Calculated properties

crystal & symmetry & theory & calculated largest E_g near the Fermi energy [eV] & calculated HOMO-LUMO energy gap ΔE_HL [eV] \\
\hline
rhombohedral ordered CdS0.25Te0.75 & No. 160 & HSE06 hybrid DFT & 1.065 & 1.065 \\